Simulation summary

Compound  Case  Theory  Remark  Log10 of the rate constant in cm³ molecule⁻¹ s⁻¹ (100 °C, high-pressure limit)  Log10 of the rate constant in cm³ molecule⁻¹ s⁻¹ (200 °C, high-pressure limit)  Log10 of the rate constant in cm³ molecule⁻¹ s⁻¹ (300 °C, high-pressure limit)  Log10 of the rate constant in cm³ molecule⁻¹ s⁻¹ (400 °C, high-pressure limit)
the gas-phase protolysis WOF4 + N2H4 → WO(NH2NH)F3 + HF  -  transition-state theory with Eckart tunneling on CCSD(T)//ωB97X-D3(BJ)  the same calculation in ωB97M-V missed its lab check on rates; its basis overbinds saddles with such heavy atoms, so the barrier is probably too low  -15.5  -15.3  -15.2  -15.0
the gas-phase protolysis SiH2I2 + CH3OH → SiHI2OCH3 + H2  -  transition-state theory with Eckart tunneling on r2SCAN-D4//ωB97X-D3(BJ)  the same calculation in ωB97M-V missed its lab check on rates  -28.2  -25.4  -23.5  -22.1
gas-phase abstraction Ir(acac)(CO)2 + OH → Ir(CH3C(O)CHC(CH2)O)(CO)2 + H2O  acac: acetylacetonate  transition-state theory with Eckart tunneling on PBE0-D3(BJ)//ωB97X-D3(BJ)  not checked against measurements  -11.1  -11.4  -11.6  -11.7
the gas-phase oxidative addition RhH(CO)3 + HI → RhH2I(CO)3  -  transition-state theory with Eckart tunneling on CCSD(T)//ωB97X-D3(BJ)  the same calculation in ωB97M-V missed its lab check on rates; part of the path wasn't followed, so the barrier may be higher; overstated, as the saddle lies below the reactants; may be far slower at low pressure; its basis overbinds saddles with such heavy atoms, so the barrier is probably too low  -10.7  -11.2  -11.5  -11.7